Simulation summary

At the r²SCAN level, TlHf2V3O12 (R-3c) shows a ΔEf of -2.86 eV atom⁻¹.
At the r²SCAN level, Co₂Pt (Cmcm, #63) shows a ΔEf of -0.08 eV atom⁻¹.